polar Pca2₁ ZrO2 containing Gd on 6.25% of cation sites together with compensating O-site vacancies on 1.56% of O sites, (001) film at -3% biaxial strain, one quasi-random Zr30Gd2O63 cell, lowest unconstrained path found for polarization reversal in 32 formula units by DFT (PBEsol) (remark: not checked against measurements; the path passes a structure below both polar states) => energy barrier to polarisation reversal, ΔE_b 21.1 meV per formula unit
alpha-quartz SiO2 (space group P3_221), As_i defect by DD-RSH-CAM => d_NN(As–O) at q = +3 1.66 Å, d_NN(As–O) at q = +2 1.94 Å, d_NN(As–O) at q = +1 1.97 Å, d_NN(As–O) at q = 0 1.78 Å, d_NN(As–O) at q = -1 1.88 Å, d_NN(As–Si) at q = -2 2.28 Å